Q: What does r2SCAN+rVV10 give for a t-Hf0.5Zr0.5O2 (112) slab in vacuum (P42/nmc, 8 cation layers) (3.6 x 3.6 x 5.2 Å reference cell for hkl, interleaved Hf and Zr planes, top and bottom surfaces each with 2 H2O adsorbed per 37 Å² cell) (remark: not checked against measurements; it may have no barrier to the lower form; sensitive to the arrangement of H; only metastable; the k-mesh can miss a band edge)?
A: The electron affinity Eea of the termination with the higher vacuum energy, using the bulk conduction band edge is 2.13 eV and the χ (bulk CBM, lower-E_vac side) is 1.68 eV.

Q: What does r2SCAN ΔSCF on r2SCAN+rVV10 geometries give for a surface Ga atom (bonded to 5 O, and to O of the adsorbate; 1.8 Å below the adsorbate-free surface's top heavy atom) beside the adsorbed product of the step O-GaMe2* + O3 → O-GaMe(OOOMe)* (earlier: GaMe3 binds at O-H and loses Me as CH4) on β-phase Ga2O3 (010) facet with a hydroxyl layer of 5.8 terminally bound and 5.8 bridge-bonded OH per nm² (0.73 nm⁻² coverage) (remark: its lab check passed, but had no case like this; the product may have lower forms)?
A: The Ga 2p3/2 binding energy shift relative to the substrate peak is -0.18 eV, the initial-state contribution to the Ga 2p3/2 core-level shift relative to the substrate peak is -0.35 eV and the final-state (screening) contribution to the Ga 2p3/2 binding energy shift from the substrate line is 0.17 eV.